First-principles data

| Compound | Symmetry | Theory | Spectral width of the hyperbolic regime [eV] | Average imaginary part of the interband relative permittivity (800–2500 nm) |
|---|---|---|---|---|
| Ba2Pt3AuSi4 | P-4m2 | r2SCAN | 0.00 | 34 |
| YbCd3O4 | Cmmm | r2SCAN | 0.00 | 1.7 |